Crystal & Space group & Theory & Remark & Energy of mixing from FrAg3S2 and FrAu3S2 in the P-3m1 structure [meV/atom] \\
\hline
Fr2AgAu5S4 & P-1 & DFT (PBEsol) & doubtful: the cell and its end members may not have kept one structure & -4.857 \\
Fr2Ag5AuS4 & C2/m & BEEF-vdW & doubtful: the cell and its end members may not have kept one structure & -3.993 \\